Computed values

Formula, Symmetry, Functional, Remark, Calculated energy gap [eV]
UHf₃N₄, #166, HSE, -, 0.00
RuOsP₄, #10, HSE, -, 1.18
silver metaphosphate, #14, HSE, -, 3.82
La₂Am, #166, r²SCAN, -, 0.00
Cr₂VS₄, #12, HSE, -, 1.66
ZnAl₂GeN₄, #121, GW (G₀W₀@r2SCAN), -, 4.63
Li4Ge2F, Cmmm, r²SCAN, -, 0.00
SmTe3, Cmcm, HSE, 4f levels left out, 0.00
K6Po2O, P-3m1, HSE, -, 2.10
6H-perovskite Ba₃CaRu₂O₉, -, HSE, -, 2.74
Sr₃NiIr₂O₉, #164, HSE, -, 0.00
Ni₂CoV₃(PO₄)₆, #1, HSE, -, 1.37
barium thiocyanate, #15, GW (G₀W₀@r2SCAN), -, 6.69
Li₂CaOsO₆, #14, HSE, -, 2.01
Am₅Ru₂O₁₂, #12, HSE, -, 0.00
BaNiRu₂O₈, #12, r2SCAN+U, -, 0.88
Na2AgPdCl6, P1, HSE, -, 0.94
Li₂Pb(OH)₆, #14, HSE, -, 4.19
Ag₂Au₃Al₂, #12, r²SCAN, -, 0.00
Mn₂TiS₄, #8, r²SCAN, -, 0.00
Ca₂ZnBiAs, #11, HSE, -, 0.73
CsUPo₂, #194, HSE, -, 1.24
Cs₂Am(AsO₄)₂, #141, HSE, -, 2.01
C18H34N4O10U, P-1, HSE, -, 3.65
C₁₀H₈CdN₂O₂S₂, #14, HSE, -, 3.03
La2Ti3O9, P-1, HSE, -, 4.24
Li3Pm2ErSe6, C2/m, HSE, 4f levels left out, 2.24
Sr₂PtHfO₆, #12, HSE, -, 3.49
Rb₃NbSe₄, #217, HSE, -, 2.61
C17H16O3S, P-1, HSE, -, 3.86
Zr2TiPt4Sb4, I-42m, r²SCAN, -, 0.86
InGa7Sb8, F-43m, HSE, -, 0.62